{"formula": "In5As3Se3", "sg": "No. 25", "xc": "r2SCAN+rVV10", "distance to the convex hull [meV/atom]": 15, "crystal binding energy relative to isolated atoms [eV atom⁻¹]": 3.26, "volumetric mass density [g/cm^3]": 5.39}
{"formula": "TeO2", "sg": "No. 46", "xc": "r2SCAN meta-GGA", "distance to the convex hull [meV/atom]": 35, "crystal binding energy relative to isolated atoms [eV atom⁻¹]": 3.67, "volumetric mass density [g/cm^3]": 5.22, "spin-orbit-corrected formation energy per atom [eV atom⁻¹]": -1.003, "experiment": "TeO2 (P41212): cohesive energy 3.57 eV per atom (heats of formation), formation enthalpy -77.69 kcal/mol (298 K); TeO2 (paratellurite, P41212): density 5.99 g/cm³ (298 K)"}
{"formula": "NiV4S8", "sg": "No. 12", "xc": "r2SCAN meta-GGA", "distance to the convex hull [meV/atom]": 22, "crystal binding energy relative to isolated atoms [eV atom⁻¹]": 4.64, "volumetric mass density [g/cm^3]": 3.91}
{"formula": "Ba2Cu2US5", "sg": "No. 12", "xc": "r2SCAN meta-GGA", "distance to the convex hull [meV/atom]": 0.0, "crystal binding energy relative to isolated atoms [eV atom⁻¹]": 4.92, "volumetric mass density [g/cm^3]": 5.66}